Formula & Space group & Case & Functional & Remark & Result \\
\hline
W & Pm3̄n, cubic & point defect Pᵢ, lowest-energy site, P coordinated by 5 W, P from PH₃ with H₂ released & RPBE on rescaled r²SCAN geometries & not checked against measurements & E_sol (no ZPE) 3.84 eV; zero-point-corrected dissolution energy (zero-point term from r²SCAN) 3.70 eV \\
CuAl₂ & I4/mcm, tetragonal & point defect Ca_Al & RPBE on r²SCAN geometries & not checked against measurements & Ca impurity formation energy, referenced to bulk Ca and bulk Al 0.21 eV \\